{"formula": "CaScSe2", "sg": "P4/mmm, tetragonal", "xc": "PBEsol", "enthalpy of formation [eV per atom]": -1.78}
{"formula": "YLuAl6", "sg": "P-6m2, hexagonal", "xc": "PET-OMat-S (machine-learned potential)", "bulk modulus K [GPa]": 70}
{"formula": "TaFeIrZn", "sg": "F-43m", "xc": "MS-B86bl", "enthalpy of formation [eV per atom]": -0.36}
{"formula": "BeCdGeS3O", "sg": "P1, triclinic", "case": "biaxial ε∥ = -2%, (010) plane", "xc": "MACE-MPA-0 (machine-learned potential)", "volume per atom [Å³ per atom]": 18.6}
{"formula": "3R-copper(I) aluminate", "xc": "MS-PBEl", "computed smallest valence-to-conduction band gap at the same k-point [eV]": 2.598}
{"formula": "LaYTl2S4", "sg": "P2/m, monoclinic", "case": "biaxial ε∥ = +1.6%, (001) plane", "xc": "PBEsol", "εs": 24.9}
{"formula": "Ru4Al3Ge", "sg": "P4/mmm, tetragonal", "xc": "PBEsol", "enthalpy of formation [eV per atom]": -0.56}
{"formula": "Hf2WB2", "sg": "P4/mbm, tetragonal", "xc": "PET-MAD-S 1.6 (machine-learned potential)", "remark": "without LO-TO splitting", "highest Γ-point phonon frequency [cm⁻¹]": 583}
{"formula": "CuIn2PSe2", "sg": "I-4m2, tetragonal", "xc": "PET-OMAD-S (machine-learned potential)", "enthalpy of formation [eV per atom]": -0.34}
{"formula": "ZrNbWPd", "sg": "Immm", "case": "+1% uniaxial strain along [010]", "xc": "r²SCAN+D3(BJ)-ATM", "electronic DOS in a window of about ±0.2 eV centered on the Fermi energy [states/eV per atom]": 0.771, "E_strain [meV/atom]": 0.798, "uniaxial stress σ (positive in tension) [GPa]": 1.528}
{"formula": "MgZn2Al3", "sg": "P2/m, monoclinic", "xc": "AM05", "electronic DOS in a window of about ±0.4 eV centered on the Fermi energy [states/eV per atom]": 0.344}
{"formula": "Si2SnGe", "sg": "Fmm2", "xc": "PBEsol", "volume per atom [Å³ per atom]": 25.3}
{"formula": "Cs2TlVSe4", "sg": "I-42m, tetragonal", "xc": "DD-r²SCANH", "computed smallest valence-to-conduction band gap at the same k-point [eV]": 3.075}
{"formula": "Sr2CuZn", "sg": "R3m, rhombohedral", "xc": "rVV10", "Debye temperature derived from elastic moduli [K]": 164.2}
{"formula": "GeF4", "sg": "I-43m", "case": "at 1 GPa", "xc": "HSE06+D3", "computed bandgap [eV]": 8.01}
{"formula": "Z-phase TaCrN", "case": "biaxial ε∥ = -0.5%, (100) plane", "xc": "MACE-MPA-0 (machine-learned potential)", "E_strain [meV/atom]": 0.730, "direction-averaged in-plane stress σip (positive for tension) [GPa]": -2.109}
{"formula": "YScZnAg", "sg": "P4mm, tetragonal", "xc": "PBEsol", "bulk resistivity × MFP, directional mean [10⁻¹⁶ Ω m²]": 15.61, "ab-plane ρ × λ [10⁻¹⁶ Ω m²]": 12.71, "product of resistivity and electron mean free path along the c direction [10⁻¹⁶ Ω m²]": 28.77, "ν_VRH": 0.316, "speed of sound (longitudinal, polycrystalline) [km s⁻¹]": 4.411, "speed of sound (shear waves, polycrystal) [km s⁻¹]": 2.288}
{"formula": "ZnPbF6", "sg": "R-3, rhombohedral", "case": "uniaxially strained by +3% along [1-100], zero transverse strain", "xc": "HSE06", "remark": "without LO-TO splitting", "highest Γ-point phonon frequency [cm⁻¹]": 582}
{"formula": "BaMgAl3", "sg": "I-4m2, tetragonal", "case": "ε_[100] = +2%, uniaxial", "xc": "HSE06", "electronic DOS in a window of about ±0.2 eV centered on the Fermi energy [states/eV per atom]": 0.296, "E_strain [meV/atom]": 2.368, "uniaxial stress σ (positive in tension) [GPa]": 1.459}
{"formula": "CsBi2F7", "sg": "Cmmm, orthorhombic", "case": "at p = 2.5 GPa", "xc": "LDA", "volume per atom [Å³ per atom]": 18.1}
{"formula": "Ba2SrTi3O9", "sg": "P3m1", "xc": "MACE-MPA-0 (machine-learned potential)", "bulk modulus K [GPa]": 112}
{"formula": "AgCuGa2SeSTe2", "sg": "P1, triclinic", "xc": "PBEsol", "bulk modulus K [GPa]": 59}
{"formula": "Sr2PtRh3", "sg": "R-3m", "xc": "MACE-MPA-0 (machine-learned potential)", "remark": "without LO-TO splitting", "highest Γ-point phonon frequency [cm⁻¹]": 205}
{"formula": "Cd2Hg3S3Se2", "sg": "Imm2, orthorhombic", "case": "+2.4% biaxial strain parallel to (001), zero out-of-plane strain", "xc": "HSE12s", "computed bandgap [eV]": 0.76}